reaction TaCl₃Br₂(g) + e⁻ → TaCl₂Br₂(g) + Cl⁻(g); CCSD(T)//ωB97X-D3(BJ) (remark: not checked against measurements); 0 K thermochemical threshold energy 0.03 eV
alpha-quartz GeO2 (P3121), interstitial H, net spin 1 μB at charge 0 and 0 μB at charge -1; HSE06 (remark: one charge is never the lowest (negative U); one vibration describes it poorly; such values missed their lab check); S (q = 0, from the q = -1 geometry) 140; effective phonon energy ħΩ in charge state 0, along the 0/-1 configuration coordinate 17 meV; S (q = -1, from the q = 0 geometry) 59; effective phonon energy ħΩ in charge state -1, along the 0/-1 configuration coordinate 25 meV; emission linewidth at 0 K for hole capture by the -1 charge state 0.52 eV
SiH₄* → SiH₃* + H* over Si-terminated Mo₃Si(110) in the presence of 3.0 CO per nm², 1.35 nm² cell; RPBE//rev-vdW-DF2 (remark: not checked against measurements); reaction energy for separately adsorbed reactants and products 0.19 eV
Si(111), with one OH on each top Si atom, reaction O-H* + Ti(NMe2)4 → O-Ti(NMe2)3* + HNMe2 (first ligand exchange), 1.15 nm² cell; HSE06-D3(BJ)//r²SCAN+rVV10 (remark: its k-points omit Γ, so the gap may be too wide); computed band gap of the thin slab before the reaction step (surface states included) 1.74 eV; top of the slab's occupied states referenced to vacuum before the step -4.92 eV; E_LUMO of the slab vs. vacuum (before the step) -3.18 eV; computed HOMO–LUMO gap of the thin slab after reaction (including surface states, any gaseous by-product removed) 1.74 eV; E_HOMO − E_vac of the slab after the reaction step with any gaseous product removed -4.55 eV; position of the reacted slab's lowest empty electronic state relative to E_vac after release of any product gas -2.81 eV
SiH₂Cl₂ on F/H-terminated GaN(101̄0) (one F atop every surface Ga, one H atop every surface N), coverage 1.01 per nm², reacted: split into SiH2FCl (with F from the surface, unbound) and Cl (on Ga), 1 Si-Cl bond opened; HSE06-D3//r²SCAN+rVV10 (remark: not checked against measurements; other products may be lower); reactive chemisorption energy, gas-phase reference (negative = exothermic) -1.41 eV
Ga₂O₃ (amorphous), Ga atom (bonded to 4 O; 3.41 Å from the defect) at an O vacancy (charge 0; the missing O was bonded to 3 Ga; nearest metals Ga at 1.4 Å, Ga at 1.5 Å, Ga at 2.8 Å, Ga at 3.2 Å and Ga at 3.3 Å); r2SCAN (remark: not checked against measurements; a learned potential made the glass; with the core hole its sign may differ); ΔEB(Ga 1s, initial state) with respect to the pristine-film Ga average -0.08 eV; defect-induced initial-state shift in the Ga 1s binding energy of the same atom 0.21 eV
inward transport of hydrogen atoms at the (111)-oriented molybdenum surface, the most weakly bound atom of an adsorbed layer of 9.7 H atoms/nm² (5 per cell), with the others left on the surface, from its most stable site on the surface to that up to 2.15 Å deep; r²SCAN+rVV10 on rescaled rev-vdW-DF2 geometries (remark: not checked against measurements); overall barrier height excluding zero-point energy 1.24 eV
the reaction Al(CH3CH(CH2)CH3)(MeCp)* → Al(CH3CH(CH2)CH3)* + (MeCp)* on Al/Sc-terminated Al3Sc(111); RPBE//rev-vdW-DF2 (remark: no saddle, as the path falls straight to the products); energy of the highest point on the proposed path relative to the adsorbed reactant 0.21 eV
β-phase Ga₂O₃ (C2/m) at a doping level of 3.2×10²¹ cm⁻³ (Mn substituting for 8.33% of the Ga atoms), periodic array of neutral dopants, site beside 6 O, at the undoped r2SCAN lattice, site symmetry m, no spin-orbit coupling; HSE06 on r²SCAN geometries (remark: not checked against measurements; another form is close in energy, and other methods may prefer it); ΔE_VBM (doped minus undoped, host cores aligned) 0.000 eV; spectral weight retained by the valence band edge 91 %; Mn character of the VBM 0.8 %; Ev(minority spin) − Ev(majority spin) 0.048 eV; shift of the conduction band minimum on doping, referenced to the host atomic cores 0.211 eV; fraction of spectral weight preserved at the conduction band edge 94 %
Ta₂AlC (P6₃/mmc), N at a vacancy trap on the Al sublattice, N next to 3 Al and 2 Ta; r²SCAN+rVV10 on rescaled r²SCAN geometries (remark: not checked against measurements; a site further from the vacancy may bind it more); Eb of interstitial N to the vacancy (no ZPE, Eb > 0 for attraction) -0.16 eV; Eb(N–vacancy) for interstitial N (positive = bound, incl. r²SCAN ZPE) -0.16 eV
wurtzite AlN (P63mc), Be on Al's site next to Si on Al's site, charge +1, spin 1/2, about Cs symmetry, nucleus: Al with 4 N at 1.89 to 1.90 Å, 2.84 Å from the atom with the most spin; DD-PBE0 on HSE06 geometries (remark: the isotropic part lacks core polarization); a_iso(²⁷Al) 6.79 MHz; axial part b of the aluminum-27 hyperfine interaction (A∥ = A_iso + 2b) 0.41 MHz
monoclinic zirconium dioxide (P2₁/c), (Cl_O–Ge_Zr) defect complex, charge -1, on the O site with 3 Zr at 2.05 to 2.16 Å; r2SCAN (remark: such values missed their lab check); initial-state O 1s core-level shift ΔEB with respect to the perfect crystal for the atom at 3.3 Å from the defect centre -0.07 eV; O 1s binding energy shift from the defect-free crystal in the initial-state approximation, for one atom 3.6 Å from the defect centre (lower value of 2 site types at this distance) -0.31 eV; initial-state chemical shift of the oxygen 1s binding energy, referenced to the perfect lattice, for the atom with the higher value of 2 distinct kinds lying 3.6 Å from the centre of the defect -0.21 eV; initial-state O 1s core-level binding-energy shift relative to the perfect crystal, averaged over 2 atoms 3.9 Å from the defect center -0.17 eV; initial-state O 1s core-level shift ΔEB with respect to the perfect crystal for the atom at 4.9 Å from the defect centre -0.27 eV; initial-state O 1s core-level shift ΔEB with respect to the perfect crystal for the atom at 5.0 Å from the defect centre -0.29 eV